We ran HSE06 + SOC on the InAsP (P fraction 0.125)/In₀.₉₃₇₅Ga₀.₀₆₂₅As₀.₂₅P₀.₇₅ heterojunction grown on InP(001) and found that its ΔE_c (In₀.₉₃₇₅Ga₀.₀₆₂₅As₀.₂₅P₀.₇₅ relative to InAs₀.₈₇₅P₀.₁₂₅) is 0.293 eV, its ΔE_v (InAs₀.₈₇₅P₀.₁₂₅ relative to In₀.₉₃₇₅Ga₀.₀₆₂₅As₀.₂₅P₀.₇₅) is 0.372 eV, its calculated bandgap of InAs₀.₈₇₅P₀.₁₂₅ is 0.447 eV and its calculated bandgap of In₀.₉₃₇₅Ga₀.₀₆₂₅As₀.₂₅P₀.₇₅ is 1.11 eV. When a Pt contact on InAs (110) is calculated with r2SCAN with HSE06 band edges (remark: this method failed a lab check: a barrier's change between two contacts on one III–V crystal; this method failed a lab check: a barrier's change between two nitrides or other such compounds on Si or Ge), the n-type Schottky barrier height is -0.344 eV and the p-type Schottky barrier height is 0.593 eV.